Calculated properties

[PBE0-D3(BJ)//ωB97X-D3(BJ)] the gas-phase dissociative electron attachment e⁻ + Ga(acac) → Ga + acac⁻, acac: acetylacetonato (remark: not checked against measurements): thermochemical threshold at 0 K = 1.56 eV
[r2SCAN-D4/SMD//B3LYP-D4] Si–O bond cleavage by H3PO4 in the low-k organosilicate cluster model Si(CH3)2(OH)-OSiH3 in aqueous solution, microsolvated by 3 extra waters, 1 mol/L etchant, associative route, not the most favorable path found (remark: this method missed its lab check): largest free energy barrier at 25 °C measured from the reactants or any preceding minimum = 104.3 kJ/mol
[GGA-PBEsol] Sc-substituted wurtzite GaN (25% cation-site substitution), (0001) layer biaxially strained by 0%, one Ga36Sc12N48 quasirandom cell, no configurational averaging (remark: not checked against measurements): electromechanical coupling coefficient k_t² = 6.8 %
[LAK on r2SCAN geometries] amorphous InGaZnO4 (cooled at 270 K/ps), O atom (bonded to 1 In, 1 Ga and 2 Zn; 2.49 Å from the defect) at interstitial H (charge +1; as a hydroxyl; nearest metals Ga at 2.4 Å, Zn at 2.4 Å, Zn at 2.6 Å, Zn at 2.9 Å and Zn at 3.2 Å) (remark: such values missed their lab check; a learned potential made the glass): ¹⁷O C_Q = 2.38 MHz
[HISS] N on O's site in amorphous Ga2O3, at an O site originally bonded to Ga at 1.82 Å, Ga at 1.84 Å, Ga at 1.89 Å (remark: a learned potential made the glass; not checked against measurements, and a related check on crystals missed; a single hole may be bound too weakly; one site in one model): effective correlation energy U_eff = -0.16 eV
[r2SCAN-D4//PBE0-D3(BJ)] gas-phase reaction Si(CH3)3(OC(CF3)(CHC(CF3)(O))) → Si(CH2)(CH3)(OC(CF3)(CHC(CF3)(O))) + CH4 (remark: not checked against measurements): enthalpy of reaction at 298 K = 99.3 kJ/mol
[r2SCAN ΔSCF] 4H-SiC, B(C)-F(C) pair, 4H polytype, charge 0, on the C site with 4 Si at 1.89 Å, atom: F with 2 Si at 1.78 to 1.79 Å, part of the defect (remark: such values missed their lab check, which had only other elements): F 1s binding energy minus that of fluorine substituting for carbon in charge state +1 = -0.34 eV, initial-state contribution to the F 1s core-level shift relative to substitutional F on the C site in charge state +1 = -0.39 eV, final-state contribution to the F 1s core-level shift relative to F on the C site in charge state +1 = 0.05 eV
[LAK on r2SCAN geometries] amorphous Ga-Zn-O with Ga:Zn = 5:1, O atom (neighbours Ga at 1.84 Å (which has 5 O), Zn at 1.87 Å (4 O), Ga at 1.87 Å (5 O); 2.74 Å from the defect) at an O vacancy holding one H (charge +1; as H on metal; the missing O was bonded to 3 Ga; nearest metals Ga at 1.8 Å, Ga at 2.0 Å, Ga at 2.0 Å, Zn at 3.2 Å and Ga at 3.4 Å) (remark: such values missed their lab check; a learned potential made the glass; includes a lasting rearrangement of the glass): ¹⁷O C_Q = 3.54 MHz, asymmetry parameter η of the electric field gradient tensor = 0.42
[ωB97M-V//r2SCAN+rVV10] fluorinated (-111) facet of m-HfO2 carrying 18.3 F per square nanometre, reaction Hf(hfac)2* + 2 F* → Hf vacancy + HfF2(hfac)2(g) at a top Hf atom (originally bonded to already come out onto the surface, 6.3 Å from its site, and has 6 F), rebuilt surface structure, A_cell = 1.31 nm² (remark: not checked against measurements; crowded by its periodic images; the surface has many rebuilt forms, and lower ones may exist; the surface is metastable, as it has a lower form): desorption energy (E_des) of the etch product = 3.93 eV
[B2GP-PLYP-D3(BJ)//ωB97X-D3(BJ)] the gas-phase dissociative ionization e⁻ + RuBr(CO)4 → Ru(CO)4⁺ + Br + 2 e⁻ (remark: not checked against measurements): thermochemical threshold at 0 K = 10.00 eV
[r2SCAN + Boltzmann transport with a constant mean free path] SrHg3 (P63/mmc), r2SCAN structure (remark: not checked against measurements): [ρ(B) − ρ(0)]/ρ(0) (orbital, B ⊥ J, mean of three axes, Bλ = 100 T nm) = 5.1 %, [ρ(B) − ρ(0)]/ρ(0) (orbital, B ⊥ J, mean of three axes, Bλ = 1000 T nm) = 85 %, three-axis-averaged longitudinal orbital magnetoresistance at Bλ = 100 T·nm = 2.8 %, three-axis-averaged longitudinal orbital magnetoresistance at Bλ = 1000 T·nm = 38 %
[r²SCAN] non-crystalline In–Ga–Zn oxide with [In]:[Ga]:[Zn] = 3:1:2, Ga atom (neighbours O at 1.83, 1.92, 1.93, 1.98 and 2.17 Å; nearest metal In at 3.09 Å), quenched sample no. 4, free of defects (remark: not checked against measurements; a learned potential made the glass): initial-state ΔBE(Ga 1s) vs. the Ga mean in the defect-free film = 0.06 eV